- Al₂GaTl₂N₅ (I-4m2, no. 119): r²SCAN (remark: doubtful: the gap is so narrow that the bands may be inverted) hole mass (harmonic mean over directions) 0.120 m_e
- ZrAg₂Cs₂S₃Se (P1, no. 1): MACE-MPA-0 (machine-learned potential) bulk modulus 22 GPa
- C54 TiGe2 (Fddd), -2% biaxial strain in the (100) plane: HSE06 density of states within about 0.2 eV of the Fermi level 0.253 states/eV per atom, energy relative to the unstrained cell 13.30 meV/atom, mean in-plane stress, positive in tension -7.258 GPa
- TiRb₂F₄Cl₂ (C2/m, no. 12): HSE06 lattice constant a 12.55 Å, lattice constant b 6.144 Å, lattice constant c 5.225 Å, density 3.019 g/cm³, mean distance to the nearest neighbour 2.218 Å, β of the conventional cell 92.90 °